PdGa5Al3O14 (space group Cm, No. 8); r2SCAN; ΔHf: -2.26 eV atom⁻¹
NdAcON (space group P4/mmm, No. 123); r2SCAN; ΔHf: -2.20 eV atom⁻¹
OI-hafnium dioxide; r2SCAN; ΔHf: -3.79 eV atom⁻¹ [experimental value: HfO2 (monoclinic, P21/c): formation enthalpy = -3.9547 eV/atom (298 K)]
LaNiSi2 (space group Cmcm, No. 63); LDA; ΔHf: -0.88 eV atom⁻¹
antiperovskite Sr3PbN; r2SCAN; ΔHf: -0.76 eV atom⁻¹
Rh2Ga3As4 (space group P-4m2, No. 115); r2SCAN+rVV10; ΔHf: -0.28 eV atom⁻¹
La2SnO2 (space group I4/mmm); r2SCAN; ΔHf: -2.74 eV atom⁻¹
Y4Mg3Si2 (space group P2/m, No. 10); r2SCAN; ΔHf: -0.42 eV atom⁻¹